Computed values

optB88-vdW run on In2 Pt1 [Fm-3m], Pd substituting for In (PdIn), on 1 of 16 sublattice sites (remark: doubtful: it includes the strain energy of another functional's geometry) finished: substitutional energy = 0.37 eV
optPBE-vdW run on Ge2 Pt1 Rh1 [Pmn21], (010) surface, t_film = 16.6 Å finished: work function φ = 4.88 eV
r2SCAN+D3(BJ)-ATM run on GeSi5C6 [Cm], Al substituting for Si (site 4 of 5), 4% Al finished: density of states within about 0.4 eV of the Fermi energy = 0.064 states/eV per atom
r2SCAN+D3(BJ) run on ScHf3N4 [Pm-3m], neutral N vacancy (next to 6 Hf), 32-atom cell, from the pure elements finished: E_form = 3.98 eV